First-principles data

* TiPd2Cd (space group P4/mmm), on the lattice of TiPd2In: HSE06 density of states within about 0.2 eV of the Fermi energy 0.593 states/eV per atom, average Fermi velocity 4.432 10⁵ m/s
* PtAl3 (space group P-3m1), on the lattice of CuAl3: r2SCAN density of states within about 0.2 eV of the Fermi energy 0.363 states/eV per atom, average Fermi velocity 8.105 10⁵ m/s, unscreened plasma energy averaged over polarisation directions 8.034 eV, in-plane Drude plasma frequency 7.329 eV, c-axis Drude plasma frequency 9.285 eV, orientationally averaged ρλ figure of merit 8.207 10⁻¹⁶ Ω m²
* C2PSeTi4 (space group #187): PBEsol density of states within about 0.2 eV of the Fermi energy 0.399 states/eV per atom, Voigt–Reuss–Hill shear modulus 133.4 GPa, Hill Young's modulus EH 324.1 GPa, elastic modulus C11 327.2 GPa, elastic modulus C12 101.5 GPa, elastic modulus C13 122.4 GPa
* WRuCoPt (space group Pmmm), on the lattice of WRuCoNi: LDA density of states within about 0.2 eV of the Fermi energy 0.805 states/eV per atom, average Fermi velocity 3.258 10⁵ m/s, highest spin moment of any atom 0.000 μ_B
* As3Ga3NSb (space group #25), on the lattice of Ga3AlNAs3: HSE06 density of states within about 0.2 eV of the Fermi energy 0.298 states/eV per atom
* platinum digermanide (space group #225), on the lattice of PtSn2: HSE06 density of states within about 0.2 eV of the Fermi energy 0.404 states/eV per atom
* La2SbSe (space group #166), on the lattice of La2AsSe: vdW-DF3-opt1 density of states within about 0.2 eV of the Fermi energy 0.408 states/eV per atom, average Fermi velocity 5.968 10⁵ m/s
* CoMo4Nb (space group #35), +2.4% biaxial strain in the (001) plane: MS0 density of states within about 0.2 eV of the Fermi energy 0.719 states/eV per atom
* AlC2PV4 (space group #187): OFR2 density of states within about 0.2 eV of the Fermi energy 0.467 states/eV per atom
* PdV8 (space group #139): r2SCAN density of states within about 0.2 eV of the Fermi energy 1.000 states/eV per atom
* Ba2Cd2In (space group #71): PBEsol density of states within about 0.2 eV of the Fermi energy 0.812 states/eV per atom, Voigt–Reuss–Hill shear modulus 13.29 GPa, Hill Young's modulus EH 34.52 GPa, unscreened plasma energy averaged over polarisation directions 3.358 eV, orientationally averaged ρλ figure of merit 19.67 10⁻¹⁶ Ω m², Poisson's ratio from the Hill-averaged bulk and shear moduli 0.299
* CaCuZn2 (space group #160): r2SCAN+SOC density of states within about 0.2 eV of the Fermi energy 0.436 states/eV per atom, average Fermi velocity 7.438 10⁵ m/s
* BaMgSn (space group #129): r2SCAN density of states within about 0.2 eV of the Fermi energy 0.098 states/eV per atom
* YAuZnIn (space group F-43m), on the lattice of ScAuZnIn: r2SCAN density of states within about 0.2 eV of the Fermi energy 0.261 states/eV per atom, average Fermi velocity 10.28 10⁵ m/s, unscreened plasma energy averaged over polarisation directions 6.215 eV, orientationally averaged ρλ figure of merit 13.40 10⁻¹⁶ Ω m²
* Nb2Ru3Ti (space group #123): HSEsol density of states within about 0.2 eV of the Fermi energy 0.713 states/eV per atom
* BaGa2PtZn (space group #119): rMS-RPBEl density of states within about 0.2 eV of the Fermi energy 0.601 states/eV per atom
* ZrTiNbAu (space group P4mm): AM05 density of states within about 0.2 eV of the Fermi energy 1.065 states/eV per atom
* Au2SbZn (space group #160): rev-vdW-DF2 density of states within about 0.2 eV of the Fermi energy 0.368 states/eV per atom, average Fermi velocity 8.776 10⁵ m/s
* Sc3Se2S2 (space group C2/m), +3% biaxial strain in the (001) plane: r2SCAN density of states within about 0.2 eV of the Fermi energy 0.322 states/eV per atom, E_strained − E_unstrained 17.39 meV atom⁻¹, mean in-plane stress (negative in compression) 4.110 GPa
* O4PtRu (space group #65), -1.2% biaxial strain in the (001) plane: r2SCAN+SOC density of states within about 0.2 eV of the Fermi energy 0.555 states/eV per atom, E_strained − E_unstrained 4.189 meV atom⁻¹, mean in-plane stress (negative in compression) -5.307 GPa
* TiS (space group P63/mmc), +1.5% shear strain between [11-20] and [1-100]: PBEsol density of states within about 0.2 eV of the Fermi energy 0.554 states/eV per atom, average Fermi velocity 2.762 10⁵ m/s, E_strained − E_unstrained 0.551 meV atom⁻¹, shearing stress 0.942 GPa
* Ca3MgN (space group #221), on the lattice of Sr3MgN: HSE06 density of states within about 0.2 eV of the Fermi energy 0.499 states/eV per atom
* CGe4 (space group #160), +3% biaxial strain in the (0001) plane: LDA density of states within about 0.2 eV of the Fermi energy 0.096 states/eV per atom
* HfSi4Ti2Zr (space group #6): AM05 density of states within about 0.2 eV of the Fermi energy 0.280 states/eV per atom
* SrIrAl4Si2 (space group P4/mmm), on the lattice of CaIrAl4Si2: LDA density of states within about 0.2 eV of the Fermi energy 0.200 states/eV per atom
* Zr3Ti3Ge2As (space group P-62m), +1% biaxial strain in the (0001) plane: r2SCAN+D3(BJ) density of states within about 0.2 eV of the Fermi energy 0.351 states/eV per atom, E_strained − E_unstrained 2.250 meV atom⁻¹, mean in-plane stress (negative in compression) 2.274 GPa
* MnSiY (space group #129): rVV10 density of states within about 0.2 eV of the Fermi energy 0.785 states/eV per atom, spin polarization around the Fermi energy -40.73 %, highest spin moment of any atom 1.997 μ_B
* B19 IrMo (space group #51), -3% uniaxial strain along [001]: r2SCAN+SOC density of states within about 0.2 eV of the Fermi energy 0.632 states/eV per atom, average Fermi velocity 5.763 10⁵ m/s, longitudinal stress in uniaxial tension (+) or compression (−) -15.98 GPa
* C15 HfNi2 (space group Fd-3m): mBEEF density of states within about 0.2 eV of the Fermi energy 0.561 states/eV per atom
* MgAuZn2 (space group I-4m2): PBEsol density of states within about 0.2 eV of the Fermi energy 0.243 states/eV per atom, average Fermi velocity 10.71 10⁵ m/s, Voigt–Reuss–Hill shear modulus 26.51 GPa, Hill Young's modulus EH 72.63 GPa, elastic modulus C11 119.0 GPa, elastic modulus C12 72.45 GPa
* S4SbSc4 (space group #87), on the lattice of Sc4AsS4: r2SCAN density of states within about 0.2 eV of the Fermi energy 0.262 states/eV per atom
* BCFe2La4Zn2 (space group #139): PBEsol density of states within about 0.2 eV of the Fermi energy 0.894 states/eV per atom, spin polarization around the Fermi energy -16.68 %, highest spin moment of any atom 0.466 μ_B